We ran r2SCAN on HSE06 geometries on the C_B-V_B complex in h-BN (space group P63/mmc, #194) (at the measured lattice, charge -1, spin 1/2, about Cs symmetry, nucleus: B with 3 N at 1.38 to 1.47 Å, 2.86 Å from the atom with the most spin) (remark: in a test radical the isotropic part was over 25% off the all-electron value) and found that its isotropic ¹¹B hyperfine coupling a is -11.8 MHz and its axial ¹¹B hyperfine coupling b (A∥ = a + 2b) is 3.18 MHz.